1. cubic Si (space group Fd-3m, cubic), Bi substituting for Si at an extrinsic stacking fault (ESF) on (111), charge 0, with its carrier, as in a heavily doped crystal: HSE06 on r²SCAN geometries (VASP) (remark: not checked against measurements; the cell has little or no gap) segregation energy at the site closest to the fault plane (negative = bound) -0.013 eV, minimum segregation energy among sites near the fault, negative if attractive -0.036 eV
2. half-Heusler MgPdSb (space group F-43m), r2SCAN structure: HSE06 + Boltzmann transport with a constant mean free path (remark: the same calculation in r2SCAN missed its lab check) 295 K ordinary Hall coeff. (low field, − for electrons, + for holes) 2.35 ×10⁻¹⁰ m³/C
3. gas-phase electron-impact dissociative ionization e + TaFCl3 → TaFCl2⁺ + Cl + 2e: CCSD(T)//ωB97X-D3(BJ) (remark: not checked against measurements) thermodynamic threshold (T = 0 K) 11.96 eV
4. polar orthorhombic ZrO2 (space group 29) with cation-site Dy at 12.5% and compensating O vacancies on 3.12% of the O sublattice, stress-free, one quasi-random Zr28Dy4O62 cell, single domain, axis 1 the long one and 3 along the polarization as counted from fluorite: DFT (PBEsol) (remark: not checked against measurements; a more distorted form of the stress-free polar phase is lower) e33 piezoelectric coefficient -1.02 C/m², e31 piezoelectric coefficient -0.30 C/m², e32 piezoelectric coefficient -1.14 C/m², e15 piezoelectric coefficient 0.02 C/m², e24 piezoelectric coefficient 0.82 C/m²
5. gaseous WCl3, name: tungsten trichloride: ωB97M-V without VV10//ωB97X-D3(BJ) (remark: not checked against measurements) isotropic static electronic polarizability 12.3 Å^3
6. metathesis reaction VCl4 + Al(CH3)3 → V(CH3)Cl3 + Al(CH3)2Cl in the gas phase: transition-state theory with Eckart tunneling on PBE0-D3(BJ)//ωB97X-D3(BJ) (remark: not checked against measurements; part of the path wasn't followed, so the barrier may be higher; overstated, as the saddle lies below the reactants) log10 of the high-pressure-limit rate constant (cm³ molecule⁻¹ s⁻¹) at 100 °C -12.9, log10 of the high-pressure-limit rate constant (cm³ molecule⁻¹ s⁻¹) at 200 °C -13.3, log10 of the high-pressure-limit rate constant (cm³ molecule⁻¹ s⁻¹) at 300 °C -13.5, log10 of the high-pressure-limit rate constant (cm³ molecule⁻¹ s⁻¹) at 400 °C -13.7
7. O-Hf2 dangling bond near the amorphous-HfO2/monolayer-WS2 heterointerface, 1.4 Å into the amorphous HfO2 from interface 2: HSE06+D3(BJ) (remark: one site in one model; shallow levels aren't counted) stable charge state q for all Fermi levels in the gap of the WS2 monolayer -1 e
8. amorphous InGaZnO4 (cooled at 270 K/ps), Zn atom (neighbours O at 1.87, 1.87, 2.07 and 2.08 Å; H at 1.85 Å; nearest metal Zn at 2.81 Å; 1.85 Å from the defect) at interstitial H (charge 0; as H on metal; nearest metals Zn at 1.7 Å, Zn at 1.9 Å, In at 2.7 Å, Ga at 2.9 Å and Ga at 3.1 Å): HSE06 on r²SCAN geometries (remark: a learned potential made the glass; the structure isn't a minimum in HSE06; the isotropic part lacks core polarization; this form is never the stable one in HSE06) Fermi contact term a_iso for ⁶⁷Zn -61.2 MHz, ⁶⁷Zn hyperfine principal value (smallest in magnitude) -46.2 MHz, intermediate-magnitude ⁶⁷Zn A-tensor principal component -57.5 MHz, largest-magnitude principal value of the ⁶⁷Zn hyperfine tensor -79.9 MHz
9. aqueous cleavage of the Si-H bond of Si(SiH3)3-H (a cluster model of silicon) by HF with H3O⁺, 3 further explicit waters, etchant at 1 mol/L, its parts already together, direct path with no adduct: r²SCAN-D4/SMD//B3LYP-D4 (remark: this method missed its lab check; the change with temperature is unreliable) per-bond log10 TST rate (rate in s⁻¹) for 1 M preassociated etchant at T = 80 °C -4.2
10. adsorption of Mo(C6H6)2 on Ta-terminated θ-TaN(0001) (bare), coverage 1.12 per nm², intact: rev-vdW-DF2 (remark: partly dissociated, with a bond stretched by over 18%; the surface is metastable, as it has a lower form) shortest adsorbate–surface Mo–Ta distance 2.88 Å
11. bcc Mo(110) / bcc W(110) junction, the lowest in energy of 3 small samples, listed from the bottom up, strained by up to 0.3%, close-packed rows parallel, with about 25% of the atoms exchanged at random between the two interfacial planes: PBEsol + Landauer transport (remark: the same calculation in r2SCAN missed its lab check on sharp joins of pure metals; the mixing is imposed, and needn't be stable) areal resistance 0.254 fΩ m², 1 − T̄ for electrons incident from the lower Mo (T̄ = mean transmission probability) 32.0 %, electron reflection coefficient R (mean), top W side incidence 8.93 %, area-normalized Landauer conductance 0.8045 ×10¹⁵ S/m²
12. thermal ALD of RhSi on Si-terminated MnP-type RhSi(011) (axes b < a < c) from Rh(C2H4)2Cp, then SiHCl3, then H2, doses: 10 Pa for 2 s then 100 Pa for 10 s then 100 Pa for 10 s, with 5 s purges: a mean-field microkinetic model on optB88-vdW//rev-vdW-DF2 (worse than guessing on published processes) (remark: this model missed its lab check; the model has no sink for the precursor's carbon, so any that stays limits growth; some by-products' volatility is assumed; no growth of RhSi, with solid C favoured; that may be false, as this functional puts deposition too far uphill) net areal density of Rh atoms added per cycle at 100 °C 0.00 atoms/nm², net areal density of Si atoms added per cycle at 100 °C 0.00 atoms/nm²